## ordered Zn0.5Mg0.25Cd0.25S0.75Se0.25 (Pm)
HSE06 results
energy relative to the composition-weighted average of Zn2Cd2S3Se and Zn2Mg2S3Se in their Pmm2 forms: 0.155 meV/atom